Simulation summary

Pb<sub>2</sub>CaO<sub>2</sub>Cl<sub>2</sub> in C2/m, No. 12, ultrathin sheet, 1L by rVV10 → formation energy -1.84 eV/atom
Cd<sub>4</sub>SeSPo<sub>2</sub> in I-4, No. 82 by r²SCAN → formation energy -0.56 eV/atom
ordered K1.75Rb0.25PdSSe in P1 by GGA-PBEsol → formation energy -0.91 eV/atom
Pd<sub>2</sub>Sc<sub>2</sub>Ca in P4/mbm, No. 127 by GGA-PBEsol → formation energy -0.63 eV/atom
Ga5P2AsSb2 in Imm2 by SG4 (remark: doubtful: it includes the strain energy of another functional's geometry) → formation energy -0.17 eV/atom
BiAuSbF<sub>12</sub> in P1, No. 1 by SCAN+rVV10 (remark: doubtful: it includes the strain energy of another functional's geometry) → formation energy -1.90 eV/atom
LaScCo2GeSi in Imm2 by MACE-MPA-0 (machine-learned potential) (remark: doubtful: it relaxed to a cell whose proportions differ from the given one's by over 8%) → formation energy -0.65 eV/atom
Co2P2O7 in C2/m by HSE → formation energy -2.12 eV/atom